formula & symmetry & method & computed electronic band gap [eV] & measured \\
\hline
C22H24N2O6S & P1 & DFT-HSE06 & 3.32 & - \\
orthorhombic O6PbSrTi2 & Amm2 & DFT-HSE06 & 3.01 & Pb0.5Sr0.5TiO3 (alloy): optical gap = 3.55 eV (film) \\
trigonal Cl6LiScV & P-31c & DFT-HSE06 & 3.24 & - \\
monoclinic AgBr8Cd3 & C2/m & r2SCAN+rVV10 & 0.00 & - \\
MgCr2Sb2(PO4)4 & P-1 & r2SCAN+U & 2.29 & - \\
orthorhombic Hf3Se & Cmcm & DFT-r2SCAN & 0.00 & - \\
triclinic C2Fe2Li3Na3O14P2 & P1 & r2SCAN+U & 3.40 & - \\
Hf2Be17 & R-3m & DFT-r2SCAN & 0.00 & - \\
rhombohedral Cl2O3Si2 & R-3 & DFT-HSE06 & 7.32 & - \\
Sn2O3 & R-3 & GW (G0W0 from r2SCAN) & 4.01 & - \\
rhombohedral AgLaO3 & R-3c & DFT-HSE06 & 0.91 & - \\
monoclinic AsNi8V2 & C2/m & DFT-r2SCAN & 0.00 & - \\
monoclinic AuRb3Te & P2_1/m & r2SCAN+rVV10 & 0.87 & - \\
HgCdS2 & R-3m & DFT-HSE06 & 1.65 & - \\
trigonal EuGaO6Te & P-31c & DFT-HSE06 & 3.28 & - \\
Ag2GaSbTe4 & Fmm2 & DFT-HSE06 & 0.14 & - \\